r2SCAN meta-GGA run on OsAl (space group No. 221), nitrogen interstitial, at 1 bar N₂, assuming no compound formation (remark: not checked against measurements) finished: log10 of the nitrogen solubility (atoms per host atom) at 100 °C = -18.4, log10 of the nitrogen solubility (atoms per host atom) at 400 °C = -12.2, log10 of the nitrogen solubility (atoms per host atom) at 800 °C = -9.2
PBEsol on rescaled r2SCAN geometries run on V (vanadium) (space group No. 229), N bound to a monovacancy, exposed to N₂ gas at 1 bar, equilibrium vacancy population, compound formation suppressed (remark: not checked against measurements; run without spin, though r2SCAN would give the crystal moments; a site further from the vacancy may bind it more; beyond the dilute limit, so only a formal value) finished: log10 of the nitrogen solubility (atoms per host atom) at 100 °C = 4.0, log10 of the nitrogen solubility (atoms per host atom) at 400 °C = 0.5, log10 of the nitrogen solubility (atoms per host atom) at 800 °C = -1.0
r2SCAN+rVV10 on rescaled r2SCAN geometries run on Pt (platinum) (space group No. 225), N bound to a monovacancy, exposed to N₂ gas at 1 bar, equilibrium vacancy population, compound formation suppressed (remark: not checked against measurements; run without spin, though r2SCAN would give the crystal moments; a site further from the vacancy may bind it more) finished: log10 of the nitrogen solubility (atoms per host atom) at 100 °C = -38.0, log10 of the nitrogen solubility (atoms per host atom) at 400 °C = -22.5, log10 of the nitrogen solubility (atoms per host atom) at 800 °C = -15.3
RPBE run on Co (cobalt) (space group No. 225), nitrogen interstitial, ferromagnetic, NH₃ and H₂ partial pressures of 1 bar each, assuming no compound formation (remark: this method missed its lab check on heats of solution) finished: log10 of the nitrogen solubility (atoms per host atom) at 100 °C = -15.3, log10 of the nitrogen solubility (atoms per host atom) at 400 °C = -7.9, log10 of the nitrogen solubility (atoms per host atom) at 800 °C = -4.3
r2SCAN meta-GGA run on Nb (niobium) (space group No. 229), N bound to a monovacancy, exposed to N₂ gas at 1 bar, equilibrium vacancy population, compound formation suppressed (remark: not checked against measurements; beyond the dilute limit, so only a formal value) finished: log10 of the nitrogen solubility (atoms per host atom) at 100 °C = 0.9, log10 of the nitrogen solubility (atoms per host atom) at 400 °C = -0.9, log10 of the nitrogen solubility (atoms per host atom) at 800 °C = -1.6
r2SCAN+rVV10 on rescaled r2SCAN geometries run on Al (space group Fm-3m), N trapped at a vacancy, vacancies in equilibrium, under 1 bar of N2, if no compound forms (remark: not checked against measurements; a site further from the vacancy may bind it more) finished: log10 of the nitrogen solubility (atoms per host atom) at 100 °C = -2.2, log10 of the nitrogen solubility (atoms per host atom) at 400 °C = -2.7, log10 of the nitrogen solubility (atoms per host atom) at 800 °C = -2.8
PBEsol on rescaled r2SCAN geometries run on Ti (space group P63/mmc), interstitial N, under 1 bar each of NH3 and H2, if no compound forms (remark: the same calculation in r2SCAN missed its lab check on heats of solution; beyond the dilute limit, so only a formal value) finished: log10 of the nitrogen solubility (atoms per host atom) at 100 °C = 44.8, log10 of the nitrogen solubility (atoms per host atom) at 400 °C = 25.4, log10 of the nitrogen solubility (atoms per host atom) at 800 °C = 16.6